Compound & Symmetry & Functional & Result \\
\hline
Ni2Al2Ge & P-3m1, trigonal & HSE & volume 13 Å³/atom \\
CaMgS2 & P4/mmm, tetragonal & LDA & hole mass (harmonic mean over directions) 0.433 m_e \\